DFT results

InGaZnO4 (amorphous, quench rate = 3 K/ps), Zn atom (bonded to 5 O at 2.00 to 2.27 Å), undefected host, quenched structure no. 4 | LAK on r2SCAN geometries (remark: such values missed their lab check; a learned potential made the glass) | electric quadrupole interaction constant C_Q(⁶⁷Zn): -20.5 MHz
GeSi3 (space group P-4m2), Gd on Si's site, an ordered alloy, on the 2g site with 2 Si + 2 Ge neighbours at a mean 2.38 Å | HSE06 (remark: a charge may not be stable; this method missed its lab check; 4f levels left out) | transition level ε(+1/0) measured from the VBM: 0.21 eV | transition level ε(+1/0) measured down from the CBM: 0.71 eV | transition level ε(0/-1) measured from the VBM: 0.44 eV | transition level ε(0/-1) measured down from the CBM: 0.48 eV
step from cyclo[CH(O)CHCHCHCHCH]* and O* (initial state) to cyclo[CCHCH(O)CHCHCH]* and OH* (final state) on the Ir(111) facet | rev-vdW-DF2 (remark: this method missed its lab check) | activation energy relative to the separately adsorbed reactants: 1.73 eV
the reaction SiI2N(C(CH3)(NCH(CH3)2))(CH(CH3)2)* → iPr-amd* + SiI2* on Co/Si-terminated CoSi(100), iPr-amd: N,N'-diisopropylacetamidinate | optB88-vdW//rev-vdW-DF2 (remark: not checked against measurements) | reaction energy relative to isolated adsorbed species, without coadsorbate interactions: -0.99 eV